Computed values

PET-OMat-S (machine-learned potential) run on Ba2Rh in Fm-3m (remark: without LO-TO splitting) finished: maximum zone-center phonon frequency (no LO-TO splitting) = 86 cm⁻¹
DFT (PBEsol) run on Sc3Ru2Cd in P4/mmm finished: lowest zone-centre optic mode frequency (negative when imaginary) = 80.03 cm⁻¹
DFT (r2SCAN) run on Al5BN6 in P31m finished: lowest zone-centre optic mode frequency (negative when imaginary) = 267.5 cm⁻¹, mean phonon thermal conductivity κph at a temperature of 300 K = 122.7 W/m·K, κ_lat ⊥ c at 300 K = 119.1 W/m·K, c-axis component of the lattice thermal conductivity tensor at 300 K = 129.8 W/m·K, orientation-averaged phonon thermal conductivity at 300 K for isotopically pure material = 123.3 W/m·K
DFT (r2SCAN) run on WTi3C4 in Amm2 finished: formation energy from the elements = -0.2 eV per atom